Calculated properties

Calculations on Cu4 Hf2 S1 Se5 (space group Pm, No. 6) with HSE06 yield an onset of the high-absorption region (α ≥ 10/μm) of 1.982 eV, a reflectance at 589 nm of 33.08 %, a refractive index n (λ = 589 nm) of 3.631, a 589 nm extinction coefficient of 0.508, a refractive index n (λ = 193 nm) of 2.186 and a 193 nm extinction coefficient of 1.608.